Calculations on substitutional Ga on an Si site near the amorphous SiO<sub>2</sub>/amorphous InGaZnO<sub>4</sub> interface (a-SiO<sub>2</sub> side, 1.0 Å from interface 2, site with 4 O nearest neighbors) with TASK (remark: one site in one model; one charge is only metastable; the same calculation in HSE06 missed its lab check) yield a transition level above valence band of amorphous InGaZnO4 (0/-1) of -0.33 eV.
Calculations on oxygen-vacancy–nitrogen complex near the interface of an amorphous Al<sub>2</sub>O<sub>3</sub> film on amorphous InGaZnO<sub>4</sub> (6.6 Å into the a-InGaZnO<sub>4</sub> from interface 2) with TASK (remark: one site in one model; a metastable level in HSE06; the defect moves or rebonds away from this site; includes a wider rearrangement of the stack; an unsure charge correction; its depth differs with its charge; the same calculation in HSE06 missed its lab check) yield a transition level above valence band of amorphous InGaZnO4 (+3/+2) of 1.42 eV.